AgInSe₂ in R-3m, #166, (11-20) face, t_film = 9.9 Å by LDA (remark: doubtful: it includes the strain energy of another functional's geometry) -> surface energy σ 0.68 J m⁻²
Rb₄BeP₂, (11-20) thin film, around 9 Å in thickness, indices relative to the ordered structure's axes, outermost Be exchanged for Cd by r2SCAN -> IP 2.74 eV